DFT results

r²SCAN gives O substituting for N (site 2 of 4) in Hf3Nb5N8 (space group Pmm2) (1 in 16) a near-Fermi-level density of states (DOS, window half-width ≈ 0.4 eV) of 0.276 states/eV per atom.

optB88-vdW gives a neutral O interstitial (Oᵢ) in orthorhombic PtSi (32-atom supercell) a near-Fermi-level density of states (DOS, window half-width ≈ 0.4 eV) of 0.214 states/eV per atom.